Computed values

formula & symmetry & case & functional & density of states within about 0.2 eV of the Fermi level [states/eV per atom] \\
\hline
HfCo$_2$Si$_2$ & I4/mmm & - & DFT (PBEsol) & 0.505 \\
In$_2$AsBi & P4mm & atomically thin sheet, N = 3 layers & DFT-LDA & 0.309 \\